Simulation summary

compound & space group & case & method & remark & result \\
\hline
BeCu2SiS4 & I-42m & - & r²SCAN & without LO-TO splitting & highest optical phonon frequency at Γ 569 1/cm \\
Mg2Pb2S3Se & R3m & - & GGA-PBEsol & - & conduction-band effective mass 0.52 mₑ \\
FeCoGa2 & C2/m & - & SOGGA11 & - & atomic volume 12.6 A^3/atom \\
Al3B2P4Sb & R3m & lattice fixed to that of Al3B2As4Sb & r²SCAN & without LO-TO splitting & highest optical phonon frequency at Γ 695 1/cm \\